DFT results

unsupported (010) nanosheet comprising 8 cationic layers of orthorhombic Pca21-ZrO2, polar c axis, 2 O replaced with F (2 F per O) on each face of a 27 Å² surface cell | r2SCAN+rVV10 (remark: not checked against measurements) | effective CN in cation plane 1, numbered from the surface inward and averaged over both faces 6.6 | effective CN in cation plane 2, numbered from the surface inward and averaged over both faces 6.4 | effective CN in cation plane 3, numbered from the surface inward and averaged over both faces 6.6 | effective CN in cation plane 4, numbered from the surface inward and averaged over both faces 6.7
a free-standing (001) film of 3 cation layers cut from polar orthorhombic (Pca21) HfO2, polar axis c, with 1 × (F⁻ added on the positive face and O replaced by F on the negative face) per 26 Å² cell | r2SCAN+rVV10 (remark: not checked against measurements) | CN_eff (cation layer 1 from the polarization's positive face) 5.5 | CN_eff (cation layer 2 from the polarization's positive face) 6.9 | CN_eff (cation layer 3 from the polarization's positive face) 5.7
slab model of the tetragonal Hf0.5Zr0.5O2 (001) surface (P42/nmc, free-standing, 6 cation layers), (hkl) in the 3.6 × 3.6 × 5.2 Å cell setting, Hf/Zr ordered in alternate planes, in-plane εxx = εyy = -3%, no adsorbates | r2SCAN+rVV10 (remark: not checked against measurements) | effective CN in cation plane 1, numbered from the surface inward and averaged over both faces 4.7 | effective CN in cation plane 2, numbered from the surface inward and averaged over both faces 5.9 | effective CN in cation plane 3, numbered from the surface inward and averaged over both faces 6.3